Calculated properties

compound	symmetry	system	method	shear modulus G at small strain [GPa]
BAs	F-43m	in shear on (001) along [110], other stresses relaxed	DFT (r2SCAN)	157
aluminum arsenide (AlAs)	F-43m	pure shear stress on the (111) plane in the [-1-12] direction	DFT (r2SCAN)	36
titanium disilicide (TiSi<sub>2</sub>)	P6<sub>2</sub>22	C40-type, sheared along [01-10] on the (0001) plane, remaining stresses relaxed to zero	DFT (r2SCAN)	101